Relaxed structures from a DFT study of rutile TiO2; (100) film strained 25% of the way to the lattice of RhO2

They can include metastable forms, forms that only their symmetry keeps from distorting, and reference structures, such as a clean host or a free molecule. Many lattices were held, and may come from another functional. Learned potentials proposed many of the starting structures, and made any amorphous part.

A crystal, started in the rutile structure (TiO2), relaxed in r2SCAN+rVV10 while clamped as a (100) film:
{"group": "Pnnm", "cell": {"a": 4.556, "b": 4.574, "c": 2.984}, "sites": [["O", "4g", 0.1964, 0.3054, 0.5], ["Ti", "2c", 0, 0.5, 0]]}

A crystal, started in the rutile structure (TiO2), relaxed in LDA while clamped as a (100) film:
{"group": "Pnnm", "cell": {"a": 4.521, "b": 4.542, "c": 2.955}, "sites": [["O", "4g", 0.1969, 0.3054, 0.5], ["Ti", "2c", 0, 0.5, 0]]}
